Computed values

Task: estimate the r2SCAN meta-GGA result for ScInO (R-3m).
Answer: ratio of the second-greatest to the greatest of the three principal plasma energies 1, share of sunlight that a flat surface absorbs 39 %, transmittance of daylight through a film 200 nm thick 0.00 %, plasmonic quality −ε1/ε2 at 555 nm 0.00, reflectance at 555 nm 55 % and contrast of the reflectance between polarisations at 555 nm 8 points

Q: What does r2SCAN meta-GGA give for MgCoMo4O8 (F-43m)?
A: The net moment is 0.0 μB per atom.

Task: estimate the HSE06 hybrid DFT result for AlHCl2 (Immm).
Answer: calculated band gap 5.5 eV

Task: estimate the r2SCAN meta-GGA result for Lu2ScGa3O9 (P6_3cm).
Answer: volume 11 Å³ per atom

Task: estimate the r²SCAN+U with independent particles and HSE06's gap, where absorption reaches 1 per μm result for VO (P6_3/mmc) (gap: HSE06, wavelength: 589, thickness: 500) (remark: by direct transitions alone, 0.30 eV above the indirect gap).
Answer: photon energy at which absorption reaches 1 per μm 3.50 eV

Task: estimate the r2SCAN meta-GGA result for Be2Ge3O8 (C2/m).
Answer: bulk modulus 222 GPa

Task: estimate the r²SCAN+U result for MnAl2GeO6 (R3).
Answer: density 4.92 g/cm³

Q: What does r²SCAN+rVV10 give for the (11-1) surface of Cs2SiTe3 (C2/m)?
A: The surface energy is 0.2 J/m².